Task: estimate the SevenNet-0 (machine-learned potential) result for the (100) face of N1 Zr2 in P42/mnm, #136 (8.1 Å film).
Answer: surface energy σ 1.7 J m-2

Task: estimate the r2SCAN result for the (11-20) face of Cd1 Pb1 Se1 Te1 in R3m, #160 (8.5 Å film).
Answer: surface energy σ 0.2 J m-2

Task: estimate the PET-MAD-S 1.6 (machine-learned potential) result for the (11-20) surface of In3PSb2 in P3m1 (9.1 Å film).
Answer: surface energy σ 0.4 J m-2

Q: What does RPBE give for the (001) face of B31 nickel monosilicide (11.0 Å film) (remark: doubtful: it includes the strain energy of another functional's geometry)?
A: The surface energy σ is 1.9 J m-2.

Measurements on Si3N4 (phase not stated) find a mean surface energy of 1.8 J/m² (powder, clean, not oxidised).
Task: estimate the LDA result for the (0001) face of β-trisilicon tetranitride (4.4 Å film) (remark: doubtful: it includes the strain energy of another functional's geometry).
Answer: surface energy σ 3.3 J m-2

Task: estimate the MACE-MPA-0 (machine-learned potential) result for the (110) face of Co1 Fe2 V1 in P4/mmm, #123 (6.1 Å film).
Answer: surface energy σ 2.5 J m-2

Task: estimate the PBE result for the (100) face of F4 Mg1 Ni1 in Cmmm, #65 (9.9 Å film).
Answer: surface energy σ 0.6 J m-2

Q: What does PBEsol give for the (100) face of Al5 As2 Sb3 in I-4m2, #119 (4.2 Å film)?
A: The surface energy σ is 0.6 J m-2.

Task: estimate the r2SCAN result for the (110) face of chalcopyrite AGS (8.0 Å film).
Answer: surface energy σ 0.5 J m-2

Q: What does PBEsol+D3(BJ) give for the (11-20) surface of CdZnO2 in P3m1 (3.4 Å film) (remark: doubtful: it includes the strain energy of another functional's geometry)?
A: The surface energy σ is 0.9 J m-2.

Task: estimate the PET-OMat-S (machine-learned potential) result for the (11-20) face of 6R-calcium disilicide (9.7 Å film).
Answer: surface energy σ 0.9 J m-2

Task: estimate the r2SCAN result for the (100) face of Se1 Te5 Zn6 in C2, #5 (19.1 Å film) (remark: doubtful: it includes the strain energy of another functional's geometry).
Answer: surface energy σ 0.3 J m-2